DFT-r2SCAN predicts that LiV2Ru4As in P4/mmm has an E_f of -0.30 eV per atom.
DFT-r2SCAN predicts that LaAg₃F₁₂ in R3 has an E_f of -1.97 eV per atom.
DFT-r2SCAN predicts that CaV₂O₄S in P1̄ has an E_f of -2.54 eV per atom.
DFT-r2SCAN predicts that KBa₂ScTe₄ in Cmmm has an E_f of -1.73 eV per atom.
HSE06+D3 predicts that CuBr in Cmme has an E_f of -0.28 eV per atom. In experiments on CuBr (A), the formation enthalpy is -25 kcal/mol (298 K).
DFT-r2SCAN gives Sc₇ZrTi in Ama2 an E_f of 0.04 eV per atom.
DFT-r2SCAN gives UZrN₂ in I4₁/amd an E_f of -1.72 eV per atom.
HSEsol gives K₃P in P6₃cm an E_f of -0.26 eV per atom.
DFT-r2SCAN predicts that RuP₄H₄ in C222₁ has an E_f of -0.27 eV per atom.
r2SCAN+rVV10 predicts that RbAgS in Pnma has an E_f of -0.77 eV per atom.
DFT-r2SCAN gives CoFe2O4 in Imma an E_f of -1.54 eV per atom. Measurements on CoFe2O4 (Fd-3m) find a formation enthalpy of -1087.4 kJ/mol (298 K).
r2SCAN+D4 predicts that PNHBr₅ in Cm has an E_f of -0.21 eV per atom.
DFT-r2SCAN gives La₂Co₃Si in R3̄m an E_f of -0.12 eV per atom.
r2SCAN+U+rVV10 gives WICl2 in Cmcm an E_f of -0.73 eV per atom.
DFT-PBE predicts that gamma-Ag₂WO₄ in Fd3̄m has an E_f of -1.24 eV per atom. As measured, Ag2WO4 (phase not stated) has a formation enthalpy of -221.2 kcal/mol (298 K).
DFT-r2SCAN gives RbLaFe₄As₄ in P4/mmm an E_f of -0.56 eV per atom.